When a (010)-oriented surface of Cs₂SiH₂F₄ (C2/m, monoclinic) (t_film = 11.8 Å) is calculated with SevenNet-l3i5 (machine-learned potential), the surface energy is 0.27 J/m2.

When a (110)-oriented surface of MgPtNiAl (F4̄3m, cubic) (t_film = 4.3 Å) is calculated with r²SCAN, the surface energy is 1.31 J/m2.